With r²SCAN+rVV10, we obtain for TlTaF$_8$ in No. 65 a heat of formation of -2.88 eV per atom.

Calculations on KBa$_7$Bi$_3$Te$_3$ in No. 146 with r²SCAN+rVV10 yield a heat of formation of -1.53 eV per atom.